Computed values

compound & symmetry & system & method & remark & result \\
\hline
gaseous RhH(chd) & - & name: (1,3-cyclohexadiene)hydridorhodium & G0W0@ωB97X-D3(BJ)//ωB97X-D3(BJ) & not checked against measurements & EB of occupied level 13 (numbered from the HOMO, degenerate levels grouped) 16.7 eV; EB of occupied level 14 (numbered from the HOMO, degenerate levels grouped) 17.4 eV; EB of occupied level 15 (numbered from the HOMO, degenerate levels grouped) 19.7 eV; EB of occupied level 16 (numbered from the HOMO, degenerate levels grouped) 20.3 eV; EB of occupied level 17 (numbered from the HOMO, degenerate levels grouped) 23.8 eV; EB of occupied level 18 (numbered from the HOMO, degenerate levels grouped) 26.4 eV \\
amorphous oxide of In and Zn in the atomic ratio 1:5 & - & O atom (neighbours Zn at 1.90 Å (which has 4 O), Zn at 1.92 Å (4 O), Zn at 2.00 Å (3 O), Zn at 2.00 Å (4 O); 2.61 Å from the defect) at an O vacancy (charge 0; the missing O was bonded to 4 Zn; nearest metals Zn at 1.6 Å, Zn at 1.7 Å, Zn at 1.8 Å, Zn at 2.5 Å and In at 3.0 Å) & HSE06 ΔSCF on r²SCAN geometries & not checked against measurements; a learned potential made the glass; it may ionize in a larger cell & O 1s core-level binding energy shift relative to the O average in the defect-free film 0.13 eV \\
rock salt PbS & - & nitrogen incorporated on the sulfur sublattice & HSE06 + a hydrogenic model with r²SCAN's band mass & spin-orbit coupling matters here, and is left out; this method missed its lab check & ε(0/−1) − Ev 0.00 eV; Ec − ε(0/−1) 0.80 eV \\
a-InGaZnO (In:Ga:Zn = 1:3:2) & - & O atom (bonded to 1 In, 1 Ga and 2 Zn; 3.89 Å from the defect) at interstitial H (charge +1; as a hydroxyl; nearest metals Zn at 2.5 Å, Zn at 2.5 Å, In at 2.6 Å, In at 2.7 Å and In at 2.8 Å) & HSE06 on r²SCAN geometries & such values missed their lab check; a learned potential made the glass & ¹⁷O quadrupolar coupling constant C_Q 4.36 MHz \\
InP & - & gold in an interstitial position, charge state +1, free-carrier scattering neglected, defect concentration 1 × 10²⁰ cm⁻³ & r²SCAN + T-matrix and Boltzmann transport & this method missed its lab check on dopants that give free carriers; the defect's scattering is probably a little low & κph at T = 200 K 20.2 W/(m K); κph at T = 400 K 12.8 W/(m K); κph at T = 600 K 9.56 W/(m K) \\
bare Ge(100), with buckled dimers (p(2×2)) & - & band of the skeletal bend at N bonded to two C, Ge and Hf (mixed with the skeletal bend at Ge bonded to three Ge and N; rock of CH3 bonded to C; the highest in wavenumber of 3 such; one mode per cell) at the reacting site after the step Hf(NEtMe)4 → Hf(NEtMe)3* + NEtMe*, 1.3 nm² cell & r²SCAN+rVV10 & not checked against measurements; the product may have lower forms & per-cell infrared absorption intensity for light polarized normal to the surface 0.0 km/mol \\
bare Ta(110) & - & N atom (in C2H5N; bonded to 2 C, and to 3 Ta of the surface) of reacted SiMe2(NMe2)2 (split into C4H12NSi (on Ta), C2H5N (on Ta) and H (on Ta)), coverage 0.81 per nm² & r²SCAN ΔSCF on r²SCAN+rVV10 geometries & not checked against measurements; other products may be lower & work-function-corrected N 1s BE shift (adsorbate-free surface Φ added) relative to N bonded to 2 C and Si in gas-phase Me2Si(NMe2)2 -0.20 eV; initial-state part of the N 1s shift (relative to N bonded to 2 C and Si in gaseous SiMe2(NMe2)2, after adding the adsorbate-free surface's work function) 2.87 eV; final-state (screening) part of the N 1s shift (relative to N bonded to 2 C and Si in gaseous SiMe2(NMe2)2, after adding the adsorbate-free surface's work function) -3.07 eV \\
a-InGaZnO (In:Ga:Zn = 1:1:4) & - & hydroxyl's O at interstitial H (charge -1; with two electrons trapped on metals) & DFT (r2SCAN) & such values missed their lab check; a learned potential made the glass; most sites may ionize in a larger cell; some sites aren't minima in HSE06; some sites include a lasting rearrangement of the glass; most sites are probably less stable than at charge +1 & mean magnitude of the ¹⁷O quadrupolar coupling constant C_Q over 26 sites 5.31 MHz; lowest absolute value of C_Q(¹⁷O) across 26 sites 2.62 MHz; max abs(C_Q) of ¹⁷O over 26 sites 7.74 MHz; standard deviation (1σ) of the magnitude of the ¹⁷O quadrupolar coupling constant C_Q over 26 sites 1.24 MHz; average magnitude of C_Q = e²qQ/h for ¹⁷O over the 5 sites with a bonding environment of 1 Ga and 2 Zn 5.24 MHz; average magnitude of C_Q = e²qQ/h for ¹⁷O over the 3 sites with a bonding environment of 1 In and 1 Zn 6.12 MHz \\
a-SiO2 slab with a surface OH concentration of 4.1 per nm² & - & reaction O-H* + O-Y(OH)2* → (O)2Y(OH)* + H2O (condensation; following O-H* + YCp3 → O-Y(C5H5)2* + CpH and then O-Y(C5H5)2* + H2O → O-Y(C5H5)(OH)* + CpH and then O-Y(C5H5)(OH)* + H2O → O-Y(OH)2* + CpH; the grafted Y is bonded to two O and one OH of the surface), simulation box cross-sectional area: 1.45 nm2 & r²SCAN+rVV10 & a surface group had already gained or lost an atom, unlike in the equation; one patch of a glass that a learned potential made; the starting fragment isn't quite the equation's & zero-point correction to the activation barrier (from the start of the path) -0.05 eV \\
0.25 ML O(fcc)/Ir(111)-(2×2) & - & surface Ir atom (bonded to O and 9 Ir, and to Sn of the adsorbate; 1.1 Å below the adsorbate-free surface's top heavy atom) beside intact adsorbed SnCl4, θ = 0.98 nm⁻² & RPBE ΔSCF on r²SCAN+rVV10 geometries & its lab check passed, but had no case like this; at best metastable, as a reacted form is lower & Ir 4f7/2 BE (vs. EF, one-point calibration to experiment) 60.80 eV; Ir 4f7/2 CLS relative to the substrate component -0.01 eV \\
β-Si3N4(0001) with 6.0 NH2 and 6.0 NH per nm² & - & band of the Si-N stretch of NH2 bonded to Si (mixed with the motion of the slab's own bonds; the lower in wavenumber of 2 such; one mode per cell) at the reacting site after the step Ru(chd)(CO)3 → Ru(chd)(CO)2* + CO (chd = 1,3-cyclohexadiene), 1.5 nm² cell & rev-vdW-DF2 & such values missed their lab check in r2SCAN+rVV10; the product may have lower forms & harmonic frequency 779 cm-1 \\
amorphous In-Zn oxide (In:Zn = 1:2) & - & Zn atom (bonded to 4 O; to 5 O without the defect; 3.80 Å from the defect) at interstitial H (charge -1; as a hydroxyl; nearest metals Zn at 2.4 Å, Zn at 2.4 Å, In at 2.6 Å, In at 2.7 Å and Zn at 2.7 Å) & DFT (r2SCAN) & not checked against measurements; a learned potential made the glass; it may ionize in a larger cell; metals trap two of the electrons, and in HSE06 such forms are almost never as stable as charge +1; includes a lasting rearrangement of the glass; without the cell's charged background, about 0.2 eV higher per unit of positive charge; with the core hole its sign may differ & ΔEB(Zn 1s, initial state) with respect to the pristine-film Zn average 0.52 eV; initial-state ΔBE(Zn 1s) vs. the same atom without the defect 0.77 eV \\
WOCl4(ads) → WCl4(ads) + O(ads) on Si-terminated tetragonal WSi2(112), CH3-precovered at 4.8 nm⁻² & - & slab area 1.24 × 10⁻¹⁴ cm² per cell & rev-vdW-DF2 & - & W-O separation at the saddle point for the dissociating bond 2.84 angstrom; transition-state imaginary-mode wavenumber with immobile slab atoms, sign dropped 31 cm-1; net Bader charge of the adsorbate at the transition state -1.67 e; zero-point energy correction to the forward activation energy -0.01 eV \\
clean Si(100)-p(2×2) (buckled dimers) + 13.5 F/nm² & - & one impact of a neutral 50 eV Ar atom, perpendicular incidence, impact site 0.1 Å from the centre of the largest hollow among the top atoms, path missing F (0.5 Å below the top) by 1.44 Å and Si (3.5 Å below the top) by 0.89 Å, slab temperature 0 K, depth origin at the host's highest atom, increasing downward & r²SCAN molecular dynamics & one trajectory, not a mean & ΔE_pot(t = 515.3 fs) 15.25 eV \\
bare GaAs(110) slab & - & etch step *GaF2 + HF(g) → *GaF2-F + H (on 1 As), where F is shared with Ga (HF splitting its H-F bond; once the site has reacted with 2 HF), simulation box with 1.35 nm² in-plane area & r²SCAN+rVV10 & the molecule first splits at other atoms & zero-point correction to the activation barrier (from an intermediate) -0.01 eV; zero-point vibrational energy (ZPVE) contribution to the transition state energy relative to isolated reactants -0.09 eV \\
3C-SiC & F-43m & interstitial N, net spin 0 μB at charge +1 and 1 μB at charge 0 & DD-r²SCAN + one-dimensional multiphonon theory with HSE06 coupling & the spin is unsure; a lower electronic state was found; such values missed their lab check badly, and real capture can be far faster & direct multiphonon hole capture cross-section at 300 K, charge state 0 2.8e-17 cm² \\
hydroxylated m-HfO2(-111) surface (OH coverage: 2.3 nm⁻² terminal, 2.3 nm⁻² bridging) & - & band of the symmetric N-C stretch of CH3 bonded to N (one mode per cell) at the reacting site after the step O-H* + SiMe2(NMe2)2 → O-SiMe2(NMe2)* + HNMe2, computational cell 1.3 nm² in area & r²SCAN+rVV10 & not checked against measurements; the product may have lower forms & per-cell infrared absorption intensity for light polarized normal to the surface 14 km/mol \\
GaN & - & fluorine incorporated on the nitrogen sublattice adjacent to zinc incorporated on the gallium sublattice, charge 0, spin 1/2, about C1 symmetry, nucleus: N with 4 Ga at 1.93 to 1.95 Å, 1.95 Å from the atom with the most spin & r²SCAN on HSE06 geometries & this charge is never the stable one; in a test radical the isotropic part was over 25% off the all-electron value & isotropic hyperfine parameter A_iso of ¹⁴N 37.5 MHz; ¹⁴N dipolar HFCC A_dip (A∥ = A_iso + 2A_dip) 3.43 MHz \\
amorphous Ga-Zn oxide (Ga:Zn = 1:5) & - & Zn atom (bonded to 4 O; 3.77 Å from the defect) at interstitial H (charge +1; as a hydroxyl; nearest metals Zn at 2.5 Å, Ga at 2.5 Å, Zn at 2.5 Å, Zn at 2.6 Å and Zn at 2.7 Å) & HSE06 on r²SCAN geometries & such values missed their lab check; a learned potential made the glass & ⁶⁷Zn quadrupolar coupling constant C_Q -16.9 MHz \\
a-InGaZnO (In:Ga:Zn = 1:1:2) & - & Ga atom (bonded to 4 O; 3.00 Å from the defect) at an O vacancy (charge +2; the missing O was bonded to 2 In, 1 Ga and 1 Zn; nearest metals In at 2.3 Å, Zn at 2.5 Å, Ga at 2.8 Å, In at 2.8 Å and Ga at 3.0 Å) & DFT (r2SCAN) & such values missed their lab check; a learned potential made the glass & nuclear quadrupole coupling constant C_Q of ⁷¹Ga 13.1 MHz; asymmetry parameter of the nuclear quadrupole interaction 0.75 \\
single palladium atom on the (100) face of aluminum & - & - & r²SCAN+rVV10 & this method missed its lab check on metal adatoms; the adatom is partly embedded, or the surface buckles under it & adsorption energy referenced to the isolated gas-phase atom (negative if bound) -5.427 eV \\
Ru & P63/mmc & freestanding 0.68 nm thick membrane with (11-20) surface orientation, made, slab of 5 atomic layers, ordered Cl adlayer (5 atoms/nm²) on the top surface, 300 K, transport along [0001], projected onto atomic spheres & DFT (r2SCAN) & magnetic here, unlike the bulk, perhaps spuriously; functionals differ widely on its moments & proportion of the total ballistic conductance G_bal in the chlorine adlayer 1.1 %; layer-resolved ballistic conductance fraction (layer 1 from the top) 18.8 %; layer-resolved ballistic conductance fraction (layer 2 from the top) 17.0 %; layer-resolved ballistic conductance fraction (layer 3 from the top) 19.1 %; layer-resolved ballistic conductance fraction (layer 4 from the top) 18.4 %; layer-resolved ballistic conductance fraction (layer 5 from the top) 25.7 % \\
TiSi2 & Cmcm & P migration by the interstitial mechanism, at rest P takes a site of Si and pushes that atom out, in the slowest direction, along [010] & PBEsol + harmonic transition-state theory on rescaled r²SCAN geometries and vibrations & not checked against measurements; the lowest interstitial has a host atom off its site, which may take a high barrier to reach; in the undisturbed crystal it would dissolve less, bind to vacancies more strongly and perhaps move faster; one saddle of the network is mostly a move of host atoms, with an assumed prefactor; a lower path may have been missed; most of the impurity would be trapped at vacancies, so a measured diffusivity would be lower; reaching this path from the most stable site may cost more & common logarithm of the diffusion constant in m² s⁻¹ at 100 °C -25.2; common logarithm of the diffusion constant in m² s⁻¹ at 400 °C -17.0; common logarithm of the diffusion constant in m² s⁻¹ at 800 °C -13.2; Arrhenius activation energy Ea of diffusion at 400 °C 1.35 eV; base-10 logarithm of the Arrhenius prefactor for diffusion in m²/s at 400 °C -6.9 \\
amorphous oxide of In and Zn in the atomic ratio 5:1 & - & O atom (neighbours Zn at 2.01 Å (which has 3 O), In at 2.05 Å (6 O), Zn at 2.09 Å (4 O), In at 2.18 Å (6 O); 2.76 Å from the defect) at an O vacancy (charge 0; the missing O was bonded to 1 In and 2 Zn; nearest metals Zn at 1.6 Å, Zn at 1.6 Å, In at 1.8 Å, In at 3.1 Å and In at 3.6 Å) & HSE06 ΔSCF on r²SCAN geometries & not checked against measurements; a learned potential made the glass & O 1s core-level binding energy shift relative to the O average in the defect-free film -0.10 eV \\
hydroxylated rutile SnO2(110), with 4.7 terminal OH and 4.7 bridging OH per nm² & - & reaction O-SnI3* + H2O → O-SnI2(OH)* + HI (co-reactant's ligand exchange; following O-H* + SnI4 → O-SnI3* + HI; the grafted Sn is bonded to one O and one OH of the surface), simulation box cross-sectional area: 1.29 nm2 & transition-state theory on rev-vdW-DF2//r²SCAN+rVV10 & r2SCAN+rVV10 missed its lab check on barriers; sensitive to the slab's thickness; the products lie above the transition state; the saddle may be that of another motion & decadic logarithm of the rate of passage over the barrier (s⁻¹ per empty site) starting from gas at 1 Torr and 100 °C -3.5; decadic logarithm of the rate of passage over the barrier (s⁻¹ per empty site) starting from gas at 1 Torr and 200 °C -2.0; decadic logarithm of the rate of passage over the barrier (s⁻¹ per empty site) starting from gas at 1 Torr and 300 °C -1.1; decadic logarithm of the rate of passage over the barrier (s⁻¹ per empty site) starting from gas at 1 Torr and 400 °C -0.4; decadic logarithm of the unimolecular rate constant (s⁻¹) for reaction of the adsorbed complex at 100 °C -0.2; decadic logarithm of the unimolecular rate constant (s⁻¹) for reaction of the adsorbed complex at 200 °C 2.8 \\
amorphous InGaZnO4 (cooled at 270 K/ps) & - & O atom (bonded to 2 In, 1 Ga and 1 Zn; to 2 In and 1 Ga without the defect; 2.79 Å from the defect) at an O vacancy with one H 3.0 Å away (charge -1; as H on metal; the missing O was bonded to 1 In, 1 Ga and 1 Zn; the metals nearest to the vacant site are Zn at 1.6 Å, In at 2.0 Å, Ga at 2.5 Å, Zn at 3.1 Å and Zn at 3.5 Å) & HSE06 on r²SCAN geometries & such values missed their lab check; a learned potential made the glass; it may ionize in a larger cell; metals trap two of the electrons, and in HSE06 such forms are almost never as stable as charge +1; includes a lasting rearrangement of the glass & ¹⁷O quadrupolar coupling constant C_Q 4.04 MHz \\
wurtzite AlN containing 16.7 at.% iron relative to total cations & - & zero stress, single Al40Fe8N48 SQS, lowest-energy unconstrained switching path found, 48 f.u. reversed & r²SCAN+rVV10 & not checked against measurements; an electronic state is unsure & energy barrier to polarisation reversal, ΔEb 86.9 meV per formula unit \\
Al8As7Sb & F-43m & silver in an interstitial position, ordered alloy & DD-RSH-CAM & - & r_min(Ag–Al), charge state q = +1 2.64 angstrom; r_min(Ag–Al), charge state q = 0 2.62 angstrom \\
first transition state in the aqueous oxidation of the Si-Si bond of Si(OH)F-Si on an edge of a ten-atom cage cut from silicon and capped with H, as on a (100) face (a cluster model of silicon) by H2O2 with HCl & - & 3 further explicit waters, etchant at 1 mol/L, its parts already together, multistep oxidation; at this point: Si-O forms and 2 H transfers & B3LYP-D4/C-PCM & - & internuclear distance of the scissile Si–Si bond to the leaving group 2.364 angstrom; modulus of the imaginary frequency ωi 419 cm-1; silicon–oxygen separation along the forming bond 1.938 angstrom; ∠(forming bond, bond to LG) 88 deg \\
gas-phase dissociation MoO2H(iPr-amd) → MoO2H + iPr-amd & - & iPr-amd: N,N'-diisopropylacetamidinato & ωB97M-V//ωB97X-D3(BJ) & not checked against measurements & dissociation energy at 0 K 4.60 eV \\
Si at the Σ27 (115)[1-10] symmetric tilt grain boundary in fcc Cu & - & substituting for Cu 2.0 Å from the boundary plane, one solute atom per 1.00 nm² & DFT (r2SCAN) & this method missed its lab check & E_seg relative to a substitutional site in bulk Cu (negative if bound) -0.06 eV \\
lone Ru adatom on 1.5% biaxially compressed Ag(111) & - & - & transition-state theory on r²SCAN+rVV10 & not checked against measurements; only a scale, as the barrier is under 3 kT & single-path hopping rate in the most favourable direction at 25 °C 4.6e+11 s⁻¹; single-path hopping rate in the most favourable direction at 100 °C 5.9e+11 s⁻¹; single-path hopping rate in the most favourable direction at 250 °C 7.9e+11 s⁻¹; single-path hopping rate in the most favourable direction at 400 °C 9.2e+11 s⁻¹ \\